Calculated properties

| formula | symmetry | theory | net magnetic moment μ [μB/atom] |
|---|---|---|---|
| Mg2WCo5B2 | P4/mbm | r2SCAN meta-GGA | 0.0 |
| Fe2 Mo4 N1 | Fd-3m | r2SCAN meta-GGA | 0.6 |
| Ce1 Cl8 Cu3 | C2/m | r²SCAN+rVV10 | 0.1 |
| Cu1 F6 Fr1 Tl1 | Imma | r2SCAN meta-GGA | 0.0 |
| Rb2MnP4O12 | P21/c | r²SCAN+U | 0.0 |
| Co8 Mg1 Nb3 | P3m1 | r2SCAN meta-GGA | 1.1 |
| VWO4 | Pbcn | r²SCAN+U | 0.5 |
| As4 Ca2 Mn1 Ni3 | P-4m2 | r2SCAN meta-GGA | 0.4 |
| Nb2V2CoNi | Amm2 | r2SCAN meta-GGA | 0.0 |
| NiPt2 | Pm | r2SCAN meta-GGA | 0.5 |
| Cl8 H2 Rb1 Ru1 | P-1 | r²SCAN+rVV10 | 0.0 |
| As2 Sc1 Y2 | P4/mbm | r2SCAN meta-GGA | 0.1 |